First-principles data

N12 predicts that MgZnSSe [Pm] (+0.8% biaxial strain in the (001) plane) has a theoretical minimum vertical band gap of 2.186 eV. HSE06 predicts that Ag5F4I [I4/m] (+0.75% isotropic strain within the (001) plane) has a strain perpendicular to the (001) plane of -0.735 %. MVS gives CsTiS2 [R3m] a magnetic moment of 0.25 μB per atom. LDA predicts that Co3Fe [I4/mmm] has a magnetic moment of 1.78 μB per atom. evGW0@r²SCAN gives Ga2ZnO4 spinel a theoretical minimum vertical band gap of 5.152 eV. r²SCAN gives Mo3Sr2O8 [C2/m] (cell parameters taken from Sr2Ti3O8) an average nearest-neighbour interatomic distance of 2.037 Å and an average distance from the Mo site to its 6 nearest neighbors of 2.055 Å. Experimentally, unstrained Li2O (Fm-3m) has a refractive index of 1.644 (at 589.3 nm, 293 K). HSE06+BSE predicts that Li2O [Pnma] (ε_[001] = -1.5%, uniaxial) has an exciton binding energy (lowest direct state) of 0.973 eV, an energy of the first bright exciton of 6.710 eV and a refractive index at λ = 589 nm from the Bethe–Salpeter equation of 1.803. r²SCAN predicts that AlNi4Ti5 [P4/mmm] has a compression modulus of 152 GPa. PBEsol gives Cs2GeCl2At2 [I4/mmm] a compression modulus of 16 GPa. SevenNet-0 (machine-learned potential) predicts that Pd5Co [P-6m2] (+1.6% (0001) biaxial strain, out-of-plane dimension fixed) has a total energy per atom referenced to zero strain of 8.703 meV/atom and a mean in-plane stress σ∥ (positive = tensile) of 5.603 GPa. r²SCAN gives CuGaSiTe4 [I-4] (on the lattice of CuInSiTe4) a C13 of 19.22 GPa, a C33 of 40.31 GPa, a C44 of 27.34 GPa, an isotropic Poisson ratio (VRH) of 0.191, a longitudinal sound speed in the polycrystalline material of 3.151 km/s and a shear sound speed (polycrystalline) of 1.947 km/s. HSE06 gives Zn5Cd3S4Se4 [P3m1] (at p = 6 GPa) a ΔV/V0 of -7.927 %. GFN1-xTB (tight binding) predicts that beta-GaN (ε_[110] = -0.8%, uniaxial) has a total energy per atom referenced to zero strain of 0.382 meV/atom and a uniaxial stress (+ tensile, − compressive) of -1.167 GPa. PET-OMat-S (machine-learned potential) gives Zr2Ti2Zn [Cmmm] a ΔEf of -0.04 eV/atom. GAM predicts that In2Si2O7 [Fd-3m] (+2% biaxial strain in the (001) plane) has an average electron effective mass of 0.26 m0. r²SCAN predicts that SnPb3Te4 [C2/m] (+1% (001) biaxial strain, out-of-plane dimension fixed) has a total energy per atom referenced to zero strain of 2.232 meV/atom and a mean in-plane stress σ∥ (positive = tensile) of 1.040 GPa.